formula	symmetry	case	method	unpaired electron count excluding 4f shells at charge +1	unpaired electron count excluding 4f shells at charge 0
O6 Pb2 Ti1 Zr1	R3m, rhombohedral	Er at the Pb position, on the 3a site with 9 O neighbours at a mean 2.77 Å	r²SCAN	0.0	1